Calculated properties

We ran HSE06 hybrid DFT on MnAl2Sb2Te [P3m1] and found that its calculated minimum direct band gap is 1.32 eV. We ran r2SCAN+rVV10 on HfSnS$_3$ [#14] and found that its calculated minimum direct band gap is 1.36 eV. When SmTaO$_4$ [#36] is calculated with HSE06 hybrid DFT (remark: 4f levels left out), the calculated minimum direct band gap is 5.29 eV. Experimentally, SmTaO4 (C2/c) has an optical gap of 3.68 eV (diffuse reflectance). We ran r2SCAN meta-GGA on Na$_2$W$_2$O$_7$ [#46] and found that its calculated minimum direct band gap is 2.45 eV.